{"compound": "entrance-channel complex of the gas-phase BBr3 + PH3 → BBr2PH2 + HBr protolysis", "system": "2S+1 = 1", "method": "r2SCAN-D4//ωB97X-D3(BJ)", "remark": "not checked against measurements", "enthalpy at 298 K relative to the separated reactants [kJ/mol]": -47.2}